substitutional F at the O site in amorphous InGaZnO4 quenched at 270 K/ps, at an O site originally bonded to Ga at 1.90 Å, Zn at 1.98 Å, Zn at 2.05 Å, In at 2.19 Å
functional: DFT-HSE06
remark: a learned potential made the glass; not checked against measurements; one site in one model
reaction energy of filling the O vacancy (negative if favourable) (from ½F2, charge 0 when empty and +1 when filled, Fermi level at the conduction band minimum): -4.96 eV
reaction energy of filling the O vacancy (negative if favourable) (from ½F2, charge +2 when empty and +1 when filled, Fermi level at the conduction band minimum): -4.00 eV